When Zn4Si (I4/m) is calculated with HSE, the theoretical bandgap energy is 0.0 eV. We ran DD-RSH-CAM on MgGeAs₂O₈ (No. 12) and found that its theoretical bandgap energy is 6.2 eV.